DFT results

compound & space group & system & theory & remark & result & lab value \\
\hline
hexagonal MoRuN2(11-20) surface & P63/mmc, no. 194 & 4.3 Å film & GGA-PBE & - & E_surf 1.82 J m-2 & - \\
orthorhombic CdZnSSe & Pmm2, no. 25 & V_{Zn}^{0}, 32-atom cell, from the pure elements & r2SCAN meta-GGA & doubtful: it includes the strain energy of another functional's geometry & defect formation energy 4.19 eV & - \\
vacancy-ordered double perovskite Cs2SnBr6 & Fm-3m & (111) surface, 12.5 Å film & GGA-PBEsol & - & CBM depth below vacuum 4.73 eV & - \\
cubic CoCuAl & F-43m, no. 216 & - & GGA-PBEsol & - & V/N 13.6 Å³/atom & - \\
orthorhombic TaWO4(100) surface & Cmmm, no. 65 & 7.0 Å film & GGA-PBEsol & - & calculated energy gap 0.00 eV & - \\
orthorhombic TiTaGe2Si2(110) surface & F222, no. 22 & 6.3 Å film & PET-MAD-S 1.6 (machine-learned potential) & - & E_surf 1.80 J m-2 & - \\
δ-WN & P-6m2 & Nb substituting for W, 1 in 18 & GGA-PBE & - & substitutional energy -2.31 eV & - \\
orthorhombic MnFe2Co(010) surface & Imm2, no. 44 & 4.0 Å film & GGA-PBE & - & work function Φ 4.59 eV & - \\
tetragonal scheelite BiVO4(001) surface & - & 5.9 Å film & GGA-PBE & - & CBM depth below vacuum 4.72 eV & - \\
rhombohedral LiInO2(11-20) surface & R-3m, no. 166 & 6.4 Å film & GGA-PBEsol & - & CBM depth below vacuum 4.05 eV & - \\
orthorhombic NiGe(010) surface & - & 5.1 Å film & DFT-LDA & - & work function Φ 4.77 eV & - \\
monoclinic Sc3B2AlN6 & Cm, no. 8 & - & WC & doubtful & reciprocal of the direction-averaged inverse hole effective mass 1.617 m_e & - \\
trigonal VTaNbC3 & P3m1, no. 156 & Hf_{V}, 1 in 4 & GGA-PBEsol & - & N(E) within ~0.4 eV of EF 0.387 states/eV per atom & - \\
trigonal Ta2Mo2CN3 & P3m1, no. 156 & V_{Mo}^{0} (site 2 of 2), 32-atom cell & GGA-PBEsol & - & N(E) within ~0.4 eV of EF 0.383 states/eV per atom & - \\
monoclinic InAlGa2As3Sb & Cm, no. 8 & - & r2SCAN meta-GGA & - & conduction-band effective mass 0.05 m_e & - \\
AlN & Fm-3m & (110) surface, 4.3 Å film & SCAN & - & calculated energy gap 0.00 eV & bulk AlN (adamantine, P63mc): band gap = 6.2 eV (300 K) \\
Zn5SSe2Te2 & Cm & neutral Zn vacancy (next to 4 Te), 30-atom cell, from the pure elements & GGA-PBEsol & - & defect formation energy 1.58 eV & - \\
GaPO4 & C2221 & (110) surface, 5.0 Å film & GGA-PBEsol & - & CBM depth below vacuum 3.91 eV & - \\
rhombohedral In5PAsSb3(11-20) surface & R3m, no. 160 & 6.7 Å film & GGA-PBEsol & - & calculated energy gap 0.27 eV & - \\
cubic Au & Im-3m, no. 229 & V_{Au}^{0}, 32-atom cell, from the pure elements & EAM (force field) & - & defect formation energy 0.98 eV & Au (Fm-3m): vacancy formation energy = 0.95 eV (monovacancy) \\
Cu3Au-type La3In(111) surface & - & 11.7 Å film & r2SCAN meta-GGA & - & work function Φ 3.07 eV & - \\
tetragonal Ag2IBr & P4/mmm, no. 123 & - & vdW-DF2 & - & V/N 30.5 Å³/atom & - \\
half-Heusler MnNiAs & - & - & GGA-PBE & - & V/N 15.0 Å³/atom & - \\
Ge2Sb2Se5 & - & sheet & GGA-PBEsol & - & calculated largest Eg near the Fermi energy 0.481 eV; calculated highest occupied to lowest unoccupied eigenvalue gap 0.481 eV & - \\